Compound & Symmetry & System & Theory & Remark & Result \\
\hline
CaK3Mn4O16SrY3 & Cm & - & r2SCAN & - & largest local moment 2.37 μ_B; saturation magnetisation μ_0M_s 0.20 T; magnetic energy difference ΔE = E_other − EFM (lowest-energy other order) -2 meV per magnetic atom \\
B8SbAs5P2 & Pm & interstitial H & r2SCAN, against HSE06's band edges & - & donor CTL below the CB minimum 1.64 eV; acceptor CTL w.r.t. VBM 0.58 eV; distance of the deepest charge transition level from the closer band edge 0.58 eV; formation energy of H_i⁺ at the VBM 2.58 eV \\
ScTiO3 & Pnma & (012) surface & r2SCAN & - & surface energy 1.41 J/m² \\
NiP(130) surface & Cmcm & - & the study of adsorption in HSE06+D4 (starting from r2SCAN's structures) & - & HSE06-D4 Ead of H -0.67 eV; HSE06-D4 Ead of S -0.69 eV; E_ads(H) − E_ads(S) (HSE06+D4) 0.02 eV \\
Ge2NaNb2OZr2 & P4/nmm & - & PBEsol & - & formation energy per atom -1.06 eV/atom \\
HfGe2N4 & P-3m1 & (0001) surface, slab: large & the study of adsorption in HSE06+D4 (starting from r2SCAN's structures) & at this coverage & HSE06-D4 Ead of H 0.55 eV \\
CuEr4Na3O32Pd24 & R3 & - & PBEsol & - & mass density 8.62 g/cm^3; decomposition energy ΔEd (compound minus competing phases) 21 meV atom⁻¹; total DOS at the Fermi energy 0.16 per eV per atom \\
Ba4BiGe3(100) surface & Amm2 & - & r2SCAN+rVV10 & - & surface energy 0.40 J/m² \\